Simulation summary

r²SCAN+D3(BJ) run on Mo2S2SeTe (space group Cm), isolated sheet, 1 layer (remark: doubtful) finished: hole conductivity effective mass (directional harmonic mean) = 0.652 m_0
TASK run on Sr2AcYO4I2 (space group Amm2) (remark: doubtful) finished: hole conductivity effective mass (directional harmonic mean) = 1.960 m_0
HSEsol run on Na3AgAu2C6 (space group C2/m) finished: hole conductivity effective mass (directional harmonic mean) = 0.782 m_0, GH = 23.65 GPa, aggregate Young's modulus Y (VRH) = 60.84 GPa, highest Γ-point phonon frequency of the simulation cell = 2080 cm^-1, mixing enthalpy with respect to P4/mmm NaAgC2 and P4/mmm NaAuC2 = -1.933 meV atom⁻¹, Poisson's ratio νH in the Hill approximation = 0.286
rev-vdW-DF2 run on SnPt2Se6 (space group P-31m) (remark: doubtful: the gap is so narrow that the bands may be inverted) finished: hole conductivity effective mass (directional harmonic mean) = 0.357 m_0